Computed values

Calculations on the (11-20) face of HfLa2MgO6 (space group R-3) (t_film = 11.4 Å) with HSE06 yield an ionization energy of 6.70 eV. With LDA, we obtain for the (100) surface of Zn5SSe2Te2 (space group I-4m2) (8.2 Å film) an ionization energy of 5.43 eV. With r2SCAN+rVV10, we obtain for the (010) surface of Na2CN2 (space group C2/m) (9.9 Å film) an ionization energy of 4.51 eV. Calculations on the (101) surface of ZrGeO4 (space group I41/a) (13.3 Å film) with r2SCAN yield an ionization energy of 6.35 eV.